crystal, symmetry, method, orbital moment per Co atom for M ∥ [1 −0.26 0] [μ_B]
La2Co2In, "Immm, No. 71", r2SCAN+SOC, 0.081